| Formula | Symmetry | Case | Method | Total magnetic moment per atom [μB/atom] |
|---|---|---|---|---|
| W-Co-Al compound W4CoAl3 | Cm | - | r²SCAN | 0.3 |
| Mn-Pd-Al compound Mn2Pd3Al | P4mm | spins ferromagnetic | PBEsol | 1.3 |
| Co-Pd-Ni-Ag compound CoPd4Ni2Ag | P4mm | on the lattice of CoPd4Ni2Cu | HSE06 | 0.7 |
| manganese rhodium tungsten oxide (MnRh2WO8) | Cmmm | -2.4% biaxial strain in the (100) plane | HSE06 | 0.3 |
| TiReCo4 | F-43m | on the lattice of TiMnCo4 | PBEsol | 0.4 |
| zirconium niobium chromium carbide (ZrNbCrC) | P-6m2 | - | r²SCAN | 0.5 |
| Co-Cu compound CoCu | Pm-3m | at 10 GPa | LDA | 0.7 |
| Mn4GaC2As | P-6m2 | - | mTASK | 1.4 |
| niobium tungsten rhenium selenide (Nb2WReSe8) | Pmm2 | - | HSE06 | 0.2 |
| Ti2CrN3 | I4/mmm | - | PBEsol | 0.3 |
| Mn-Pd compound MnPd | P4/mmm | - | HSE06 | 0.0 |
| Fe4STe3 | P4mm | - | r2SCAN+rVV10 | 1.4 |
| Sc-Co-Mn compound Sc3CoMn2 | P4/mmm | - | PBEsol | 0.7 |
| Mn3B4 | Immm | +1% biaxial strain in the (010) plane | PBEsol | 0.7 |
| Pd4CoIr7 | C2 | - | LDA | 0.2 |
| Eu2H3I | P-3m1 | - | M06-SX | 2.3 |